| Compound | System | Functional | Remark | IAO atomic charge of hafnium in the electronic ground state [e] |
|---|---|---|---|---|
| monoclinic HfO2(001)/amorphous SiO2 stack | Hf atom (bonded to 6 O at 1.92 to 2.35 Å; 3.4 Å from the defect's centre; 1.2 Å into the monoclinic HfO2 from the interface) at an O vacancy (charge 0; 3.4 Å into the monoclinic HfO2 from the interface) in a stack | HSE06 | one small model of the interface | 1.55 |